DFT results

| Compound | Symmetry | System | Functional | E$_{form}$ (mid-gap Fermi level, growth conditions favoring the defect) [eV] |
|---|---|---|---|---|
| Li$_{2}$Mg$_{2}$O$_{3}$ | No. 166 | missing Li atom | the study of a defect (r²SCAN, against HSE06's band edges, with one trapped carrier's self-interaction removed) | -0.74 |